Calculated properties

With DFT (PBEsol), we obtain for Co2Nb in #141 a ρ of 9.541 g/cc, an average distance from each atom to its closest neighbor of 2.498 Å, an a of 3.594 Å, a unit-cell parameter c of 22.72 Å and an average distance from the Nb site to its 12 nearest neighbors of 2.618 Å.
Calculations on KSeO4 in #2 (+1.5% axial strain in the [100] direction) with DSH yield a computed band gap of 9.14 eV.